Calculated properties

According to RPA on RPBE's orbitals, for r²SCAN's lowest face, β-BeO has a surface energy by the RPA of 1.04 J/m².
At the RPA on RPBE's orbitals, for r²SCAN+rVV10's lowest face level, cubic Sc3SnB [Pm-3m] shows a surface energy by the RPA of 1.57 J/m².